{"formula": "HfZr3N4", "sg": "Pmmm", "xc": "PBEsol", "remark": "without LO-TO splitting", "highest optical phonon frequency at Γ [1/cm]": 531}
{"formula": "HfPt2Cu", "sg": "I4/mmm", "xc": "PBEsol", "elastic constant C13 [GPa]": 181.4, "elastic constant C33 [GPa]": 331.0, "elastic constant C44 [GPa]": 105.9, "isotropic Poisson ratio (VRH)": 0.327, "longitudinal wave velocity of the polycrystalline aggregate [km s⁻¹]": 4.431, "transverse sound velocity v_t of the polycrystalline aggregate [km s⁻¹]": 2.246}
{"formula": "Ga2Al2PBi3", "sg": "P3m1", "xc": "PET-MAD-S 1.6 (machine-learned potential)", "ΔH_f [eV per atom]": -0.1}
{"formula": "BaLuO6Br", "sg": "P312", "case": "at 9 GPa", "xc": "PBEsol", "calculated minimum direct band gap [eV]": 1.167}
{"formula": "Ta3Mg", "sg": "P4/mmm", "case": "same cell size and shape as Ta3In", "xc": "GAM", "electronic DOS in a window of about ±0.2 eV centered on the Fermi energy [states/eV per atom]": 0.789, "mean Fermi velocity ⟨v_F⟩ [10⁵ m/s]": 3.560}
{"formula": "Al5PSb4", "sg": "I-4", "xc": "EV93", "direction-averaged optical dielectric constant": 10.29, "direction-averaged n(0)": 3.208}
{"formula": "Cu6InSb", "sg": "P-6m2", "xc": "MS2", "remark": "doubtful: it includes the strain energy of another functional's geometry", "ΔH_f [eV per atom]": 0.0}
{"formula": "Tl2PdHgCl6", "sg": "C2/m", "xc": "r2SCAN+rVV10", "calculated minimum direct band gap [eV]": 1.737}
{"formula": "BaCa2Zn3O3S3", "sg": "R3", "xc": "evGW@r2SCAN", "calculated energy band gap [eV]": 4.7}
{"formula": "Sb2S2Se", "sg": "R-3m", "case": "at 1 GPa", "xc": "rev-vdW-DF2", "volume per atom [Å3/atom]": 25}
{"formula": "GeSi3", "sg": "P-4m2", "xc": "OFR2", "volume per atom [Å3/atom]": 21}
{"formula": "Cs2Bi2O5", "sg": "P1", "xc": "MACE-MPA-0+D3(BJ) (machine-learned potential)", "volume per atom [Å3/atom]": 23}